First-principles data

Within r²SCAN ΔSCF on r²SCAN+rVV10 geometries, a surface Ti atom (bonded to 5 N, and to Cl of the adsorbate; 0.1 Å below the adsorbate-free surface's top heavy atom; one of 5 alike) beside intact adsorbed Si2Cl6 on bare TiN(100) surface (adsorbed at an areal density of 0.86/nm²) (remark: its lab check passed, but had no case like this; partly dissociated, with a bond stretched by over 18%) is found to have a Ti 2p3/2 binding energy shift relative to the substrate peak of 0.23 eV, an initial-state term of ΔE_B(Ti 2p3/2) relative to the substrate line of 0.31 eV and a relaxation contribution to the Ti 2p3/2 chemical shift with respect to the substrate peak of -0.08 eV.

A surface Ti atom (bonded to 8 Si, and to Cl and Si of the adsorbate; 0.1 Å above the adsorbate-free surface's top heavy atom; one of 2 alike) beside reacted Si2Cl6 (split into Cl2Si2 (on Si and Ti), 3 × Cl (on Ti) and Cl (on Si and Ti)) on clean C54-TiSi2(001) slab (adsorbed at an areal density of 0.64/nm²) was studied in RPBE ΔSCF on r²SCAN+rVV10 geometries (remark: its lab check passed, but had no case like this; the thin slab distorts; the surface is metastable, as it has a lower form; other products may be lower), where its Ti 2p3/2 binding energy shift relative to the substrate peak equals 0.74 eV.